First-principles data

Rh₃Mg₂Sb₂ (R3m, no. 160)
functional: r2SCAN
Re(ε) at 633 nm: -4.2
imaginary dielectric function ε2(633 nm): 13

Pd₂Sr₃Ge₄ (C2/m, no. 12)
functional: r2SCAN
Re(ε) at 633 nm: 4.0
imaginary dielectric function ε2(633 nm): 11

Ru₄SrP₃ (P4/mmm, no. 123)
functional: r2SCAN
Re(ε) at 633 nm: -1.3
imaginary dielectric function ε2(633 nm): 14

Bi₂Au₅Sb₂ (C2/m, no. 12)
functional: r²SCAN+rVV10
Re(ε) at 633 nm: -17
imaginary dielectric function ε2(633 nm): 24

Sn₄TaTi (I4/mcm, no. 140)
functional: r2SCAN
Re(ε) at 633 nm: 1.9
imaginary dielectric function ε2(633 nm): 19

ZnRh₃La₂P₄ (P-4m2, no. 115)
functional: r2SCAN
Re(ε) at 633 nm: 3.0
imaginary dielectric function ε2(633 nm): 13

PdRuCa₂N (P4/mmm, no. 123)
functional: r2SCAN
Re(ε) at 633 nm: -9.8
imaginary dielectric function ε2(633 nm): 8.1

RuFe₂Si (F-43m, no. 216)
functional: r2SCAN
Re(ε) at 633 nm: 15
imaginary dielectric function ε2(633 nm): 43